First-principles data

formula	system	method	remark	result
the reaction AlH(Cp)* → Al(Cp)* + H* on Al-terminated NiAl(100)	-	optB88-vdW//rev-vdW-DF2	this method puts whole depositions too far uphill; an adsorbate's ring lies on the surface, and has nearly left its metal	reaction energy (each species adsorbed separately) 0.02 eV
AlHI₂* → AlI₂* + H* step on the (101) face of Al/Cu-terminated θ-CuAl₂	-	optB88-vdW//rev-vdW-DF2	this method puts whole depositions too far uphill	reaction energy (each species adsorbed separately) -0.07 eV
surface reaction Pt(CH₃)₂(CO)₂(ads) + O(ads) → Pt(CH₃)₂(CO)(ads) + CO₂(ads) on Pt(111)	-	RPBE//rev-vdW-DF2	this method puts whole depositions too far uphill	reaction energy (each species adsorbed separately) -1.04 eV
dissociation of adsorbed CCHN into adsorbed CHC and N on the Co/Si-terminated CoSi₂(110) surface	-	optB88-vdW//rev-vdW-DF2	not checked against measurements	reaction energy (each species adsorbed separately) 0.61 eV
surface reaction CHCHCHCHCCH(ads) + O(ads) → CHCHCCHCCH(ads) + OH(ads) on Ir(100)	-	optB88-vdW//rev-vdW-DF2	not checked against measurements	reaction energy (each species adsorbed separately) -0.05 eV
LaAlO₃ in non-crystalline form	reaction Al-O + CH3OH → Al-OCH3 + H-O of one molecule with one Al-O bond, at one 1.78 Å bond picked for a low transition state and for a low product, with the attacked Al bonded to 4 O, and the leaving O to 3 Al and 1 La at angles of 91°, 92° and 175° to the bond	r²SCAN on r²SCAN+rVV10 geometries	the same calculation in r2SCAN+rVV10 missed its lab check on reaction energies; a learned potential made the glass; other bonds change too; the search is unsure in glasses with a metal; the attacked bond doesn't fully break	reaction energy (from the free gas and the empty glass, negative if favourable) -0.12 eV
reaction Hf(NH2)CpCl3* → HfCpCl3* + NH2* on Hf/N-terminated HfN(100)	-	RPBE//rev-vdW-DF2	this method puts whole depositions too far uphill	reaction energy (each species adsorbed separately) 0.48 eV
reaction SiH₂Cl₂* → SiH₂Cl* + Cl* on Si-terminated PtSi(011) (axes b < a < c) precovered with 15.8 Si per nm²	surface cell area 1.58 nm²	RPBE//rev-vdW-DF2	not checked against measurements; the surface itself rearranges; the layer rearranges into a lower form than its reference; the search may have missed a lower arrangement of the layer	reaction energy (each species adsorbed separately) -1.07 eV
the reaction SiF3N(CH3)2* → SiF2N(CH3)2* + F* on Si-terminated HfSi(210) (axes b < c < a)	-	optB88-vdW//rev-vdW-DF2	not checked against measurements	reaction energy (each species adsorbed separately) -0.92 eV
porous OSG (SiCOH) with CH3/Si = 2/3 (Si₂₇C₁₈O₄₅H₅₄ cell)	reaction Si-CH3 + H2S → Si-SH + CH4 of one molecule with one Si-CH3 bond, 1.84 Å bond selected for a low-energy activated complex, first shell of 3 O and 1 C for the attacked Si, 3 H and 1 Si for the leaving C, Si–C–neighbor angles 111°, 111°, 112°	r²SCAN+rVV10	this method missed its lab check on reaction energies; the glass is a bond-switching model	reaction energy (from the free gas and the empty glass, with the by-product removed to the gas, negative if favourable) -0.66 eV
SiO₂ glass of ordinary density modelled by the bond-switching method	reaction Si-O + H2 → Si-H + H-O of one molecule with one Si-O bond, single site chosen for a low-energy product: bond length 1.64 Å, Si under attack with 4 O neighbors, departing O with 2 Si neighbors and a bond angle of 143°	rev-vdW-DF2 on r²SCAN+rVV10 geometries	the same calculation in r2SCAN+rVV10 missed its lab check on reaction energies; the glass is a bond-switching model	reaction energy (from the free gas and the empty glass, negative if favourable) 0.32 eV
clean Ge(001)-2×1	reaction Si3H8(g) → SiH(SiH3)2* + H* (dissociative adsorption; SiH(SiH3)2 goes to the Sn atom and H to the Ge atom) at neighbouring atoms of two dimers in one row (bare Ge and bare Sn), 2.56 nm² cell	r²SCAN+rVV10	not checked against measurements; a state with two lone dangling bonds may have a lower, spin-polarized form	reaction energy (from the separated reactants to the product) -1.50 eV
reaction CN* → C* + N* on Ru/Si-terminated CsCl-type RuSi(110) precovered with 14.4 Si per nm²	surface cell area 0.97 nm²	rev-vdW-DF2	not checked against measurements; the surface itself rearranges; an adsorbed state may be short-lived	reaction energy (each species adsorbed separately) -1.33 eV
Langmuir–Hinshelwood step cyclo[CCCHCHCHCH](a) + O(a) → cyclo[CCCCHCHCH](a) + OH(a) over Rh(100)	-	RPBE//rev-vdW-DF2	not checked against measurements	reaction energy (each species adsorbed separately) 1.06 eV
MoN(PF₃)* → MoN* + PF₃* on the Mo/N-terminated β-Mo₂N(001) surface	-	optB88-vdW//rev-vdW-DF2	this method puts whole depositions too far uphill; a ligand is bound by another atom than usual	reaction energy (each species adsorbed separately) 0.11 eV
dissociation of adsorbed Zr(CH₃C(CH₂)CH₃)I3 into adsorbed ZrI₃ and adsorbed CH₃C(CH₂)CH₃ on Al-terminated D023-ZrAl₃(110)	-	RPBE//rev-vdW-DF2	this method puts whole depositions too far uphill	reaction energy (each species adsorbed separately) -0.10 eV
reaction H2* + Cl* → HCl* + H* on Si-terminated Mo3Si(110) precovered with 8.9 Cl per nm²	surface cell area 1.35 nm²	rev-vdW-DF2	not checked against measurements; the layer rearranges into a higher form than its reference, and a lower one may exist	reaction energy (each species adsorbed separately) -0.51 eV
surface reaction CH₃CH(CH₃)NH₂* → CH₃CH(CH₃)NH* + H* over η2-CuAl(001) (Al/Cu termination, b < c < a setting)	-	RPBE//rev-vdW-DF2	not checked against measurements	reaction energy (each species adsorbed separately) -0.14 eV
the reaction SiH3Cl* → SiH3* + Cl* on Ni-terminated δ-Ni2Si(100) (axes b < a < c) precovered with 2.9 CH2CHCH2 per nm²	1.05 nm² cell	RPBE//rev-vdW-DF2	not checked against measurements; the layer rearranges into a higher form than its reference, and a lower one may exist	reaction energy (each species adsorbed separately) -0.03 eV
SiF₄* → SiF₃* + F* elementary reaction on Si-terminated ZrSi₂ ((021) facet, axes c < a < b)	-	RPBE//rev-vdW-DF2	not checked against measurements	reaction energy (each species adsorbed separately) -0.43 eV
the reaction Ti(CH3)Cl3* + H* → TiCl3* + CH4* on Si/Ti-terminated Ti5Si3(0001)	-	optB88-vdW//rev-vdW-DF2	this method puts whole depositions too far uphill; the program warned about an electronic state	reaction energy (each species adsorbed separately) -0.09 eV
mono-Br-terminated Ge(100)-(2×1) (one Br bonded to each dimer atom)	etch step (*Ge)GeBr3 + F(g) → *Ge• + GeBr3F(g) (F• breaking the last Ge-Ge back bond; once the site has reacted with 2 Br2), 1.28 nm² surface cell	rev-vdW-DF2//r²SCAN+rVV10	not checked against measurements; includes the strain of a crowded layer; other bonds change too	reaction energy (from the separated reactants to the separated products) -5.34 eV; reaction energy (from the separated reactants to the adsorbed products, before desorption) -5.70 eV; desorption energy of the gaseous product 0.36 eV
elementary step Al(N(CH₃)₂)2(EtCp)(ads) → Al(N(CH₃)₂)2(ads) + EtCp(ads) on Ni₂Al₃(101̄1) (Al termination)	-	optB88-vdW//rev-vdW-DF2	this method puts whole depositions too far uphill; an adsorbate's ring lies on the surface, and has nearly left its metal	reaction energy (each species adsorbed separately) -0.38 eV
reaction MoO(acac)2(OH)* → MoO2(acac)2* + H* on Mo(321)	acac: acetylacetonate	r²SCAN+rVV10//rev-vdW-DF2	this method puts whole depositions too far uphill	reaction energy (each species adsorbed separately) -0.25 eV